{"compound": "Co3Mo3Ta2", "space_group": "Amm2, no. 38", "system": "at p = 6 GPa", "method": "PBEsol", "volume [Å³/atom]": 13.8}
{"compound": "In2TaScAs2", "space_group": "F222, no. 22", "system": "(001) biaxial strain, ε = +1.5%", "method": "PBEsol", "volume [Å³/atom]": 19.3}
{"compound": "NbTaLi2O6", "space_group": "C2, no. 5", "system": "(001) biaxial strain, ε = -3%", "method": "MACE-MPA-0 (machine-learned potential)", "volume [Å³/atom]": 11.9}
{"compound": "ordered Rb0.5K0.5Cl", "space_group": "P4/mmm, no. 123", "method": "r2SCAN", "volume [Å³/atom]": 33.9}